the study of a defect in HSE06 (with r2SCAN+rVV10's lattice and size correction) gives Hf on Sc's site in Sc2GaAlS6 (R3m) a hafnium donor binding energy below the conduction band edge with the HSE06 hybrid functional of 0.08 eV and a HSE06 depth of the defect's deepest level from the nearer band edge of 0.08 eV.